RPBE+D4 gives Ag diffusion along the coincidence interface of Cu(111) with two sheets of graphene (lattice-matched at 12:13 surface cells with a 16.1° twist, mismatch strain of -1.5% and -1.5% taken up by graphene) (remark: the same calculation in r2SCAN missed its lab check; an idealized interface; its electronic state is unsure; its dispersion energy is unsure) a migration activation energy Em of interstitial(cy) Ag parallel to [-101] of 0.74 eV and a migration activation energy Em of interstitial(cy) Ag parallel to [1-21] of 0.74 eV.